DFT results

Q: What does r2SCAN give for monoclinic Pd5B [P21/c]?
A: The second-largest principal plasma energy ħω_p as a fraction of the largest is 0.98, the solar absorptance α_s (flat surface) is 35 %, the daylight transmittance at a film thickness of 10 nm is 28 %, the −Re(ε)/Im(ε) at a wavelength of 633 nm is 0.429, the reflectance at 633 nm is 62 % and the reflectance difference between polarizations at 633 nm is 2 points.

Q: What does r2SCANh give for monoclinic CdZn2S3 [Cc]?
A: The formation enthalpy is -0.95 eV per atom.

Task: estimate the DD-RSH-CAM with spin-orbit coupling result for Na6Hf2O7 [P-1].
Answer: offset of the lowest direct gap above the band gap calculated with DD-RSH-CAM 0.02 eV

Q: What does r2SCAN give for tetragonal Y4Pd3Al16 [P4/mmm]?
A: The shear modulus of elasticity is 64 GPa and the elastic modulus (E) is 158 GPa.

Q: What does AMSET without the carriers' screening of phonons (r2SCAN's bands fitted to HSE06's, with spin-orbit coupling) give for rhombohedral Bi3InSe6 [R3m]?
A: The electron mobility at 600 K (AMSET) is 95 cm²/(V s), the (S²σ)_max (n-type, T = 600 K, AMSET) is 3.2 μW/(cm K²), the AMSET-predicted Seebeck coefficient α at 600 K for 10¹⁹ cm⁻³ electron doping is -144 μV/K, the peak dimensionless figure of merit for electron carriers at 600 K with an assumed phonon thermal conductivity κ_ph is 0.15, the μ_e (AMSET, 600 K, second-best axis) is 124 cm²/(V s) and the intrinsic electron–polar-phonon scattering rate at 600 K is 98.2 per ps.

Q: What does r2SCAN give for the (110) surface plane of tetragonal In2GeSe [I-42d]?
A: The surface energy σ is 0.48 J m-2.

Q: What does AMSET without the carriers' screening of phonons (r2SCAN's bands fitted to HSE06's, with spin-orbit coupling) give for cubic In3GaP4 [P-43m]?
A: The hole mobility at 600 K (AMSET) is 47 cm²/(V s), the maximum p-type power factor at 600 K from AMSET is 40.7 μW/(cm K²), the AMSET-predicted Seebeck coefficient α at n_h = 10¹⁹ cm⁻³ and T = 600 K is 435 μV/K, the peak p-type ZT at 600 K with an assumed lattice thermal conductivity is 1.09, the μ_h (AMSET, 600 K, second-best axis) is 47 cm²/(V s) and the 1/τ_POP (holes, pure crystal, 600 K) is 57.3 per ps.

Q: What does r2SCAN give for monoclinic ScV5Ge5 [C2/m]?
A: The ρ_calc is 6.73 g/cm^3, the energy relative to competing phases is 18 meV/atom, the cohesive energy per atom is 4.73 eV per atom and the DOS at the Fermi level is 0.54 per eV per atom.

Q: What does PBEsol give for orthorhombic Sc7Ga2Te2 [Imm2]?
A: The incompressibility is 75 GPa.

Q: What does HSE06 give for tetragonal NaAlSe2 [I4/mcm]?
A: The calculated energy gap is 3.24 eV.

Task: estimate the r2SCAN result for the (11-23) surface of Hf2Ta2Al3 [P6/mmm].
Answer: surface energy σ 2.44 J m-2

Q: What does r2SCAN give for vanadium dioxide(M1) [P21/c]?
A: The ρ_calc is 4.72 g/cm^3, the energy relative to competing phases is 15 meV/atom and the cohesive energy per atom is 6.07 eV per atom.
As measured, VO2 (P21/c) has a density of 4.65 g/cm³ (specific gravity) and a cohesive energy of 5.9241 eV per atom (monoclinic, 0 K).